Computed values

[r2SCAN+rVV10 on rescaled r2SCAN geometries] Re (P6₃/mmc, No. 194), bound vacancy–carbon pair, equilibrium vacancies, 1 bar CH₄ + 1 bar H₂, compound formation excluded (remark: not checked against measurements): log₁₀ solubility of C (C/host atomic ratio) at 100 °C = -45.1, log₁₀ solubility of C (C/host atomic ratio) at 400 °C = -22.4, log₁₀ solubility of C (C/host atomic ratio) at 800 °C = -11.6